- ZrCl4 adsorbed on GaN(0001), with three F for every four top Ga atoms, coverage 0.95 per nm², intact: r2SCAN+rVV10 (remark: the slab has an unscreened polarization field; a bond of the surface opens) shortest bond from adsorbate Cl to surface Ga 2.32 Å, shortest bond from adsorbate Zr to surface F 2.09 Å, largest change in Zr-Cl bond length on adsorption 0.341 Å